[MACE-MPA-0 (machine-learned potential)] PtCd₄ [P4/nbm]: formation energy from the elements = -0.12 eV per atom
[PET-OMat-S+D3(BJ) (machine-learned potential)] Ga4Sb3Bi [Cm], Cm order with 46% unlike pairs: formation energy from the elements = -0.03 eV per atom
[GGA-PBEsol] HfTi₂N₂O [I4mm]: formation energy from the elements = -2.07 eV per atom
[PET-MAD-S 1.6 (machine-learned potential)] Ge₃Si₃N₈ [R3]: formation energy from the elements = -0.66 eV per atom
[PBE+U] Co₃SnP₄O₁₆ [Pm]: formation energy from the elements = -2.20 eV per atom
[PET-OMat-S (machine-learned potential)] copper(I) iodide [P3m1] (remark: doubtful: it includes the strain energy of another functional's geometry): formation energy from the elements = -0.24 eV per atom; vs lab value: CuI (marshite, F-43m): formation enthalpy -67.8 kJ/mol (298 K)
[LDA] Si₃CGe₂ [I4̄m2]: formation energy from the elements = 0.27 eV per atom
[LDA] VZrS₂Se₂ [P3m1] (remark: doubtful: it includes the strain energy of another functional's geometry): formation energy from the elements = -1.13 eV per atom
[PBE+D3(BJ)] SnGe [P63mc]: formation energy from the elements = 0.06 eV per atom
[GGA-PBE] SrZnO2 [Pnma] (remark: doubtful: it includes the strain energy of another functional's geometry): formation energy from the elements = -2.06 eV per atom
[GGA-PBE] LaFe₈Si₅ [I4/mcm]: formation energy from the elements = -0.43 eV per atom
[LAK] Pb₃SnTi₂O₉ [P4/mmm] (remark: doubtful: it includes the strain energy of another functional's geometry): formation energy from the elements = -2.34 eV per atom
[PET-OMat-S (machine-learned potential)] CsCl-type AgZn: formation energy from the elements = -0.05 eV per atom; vs lab value: formation enthalpy -6.27 kJ/mol (β-brass (B2), 298 K)
[GGA-PBE] Sr11Co2Si10 [C2/m]: formation energy from the elements = -0.34 eV per atom
[PET-MAD-S 1.6 (machine-learned potential)] cubic Laves phase CaAl₂: formation energy from the elements = -0.36 eV per atom; vs lab value: formation enthalpy -100 kJ/mol
[GGA-PBEsol] Ruddlesden–Popper Sr3V2O7 [I4/mmm]: formation energy from the elements = -2.90 eV per atom
[LDA] Ni4GeSi3 [Pm] (remark: doubtful: it includes the strain energy of another functional's geometry): formation energy from the elements = -0.52 eV per atom
[GGA-PBE] AgCuAl₂S₄ [I4̄]: formation energy from the elements = -0.78 eV per atom
[revPBE] BaCaTi₂O₆ [Amm2]: formation energy from the elements = -3.09 eV per atom
[GGA-PBE] B1 hafnium nitride: formation energy from the elements = -1.87 eV per atom; vs lab value: formation enthalpy -88.2 kcal/mol, or -1.91 eV/atom (B1, 298 K)
[SevenNet-l3i5 (machine-learned potential)] Cs₂PbCdBr₆ [Pmm2]: formation energy from the elements = -1.36 eV per atom
[PET-OMAD-S (machine-learned potential)] K₄AgAlSn₂ [C2/m]: formation energy from the elements = -0.15 eV per atom
[SevenNet-l3i5 (machine-learned potential)] HfWMo₂N₄ [C2/m]: formation energy from the elements = -0.63 eV per atom
[MACE-MPA-0 (machine-learned potential)] Ca₂TiSnO₆ [P4/mmm]: formation energy from the elements = -2.72 eV per atom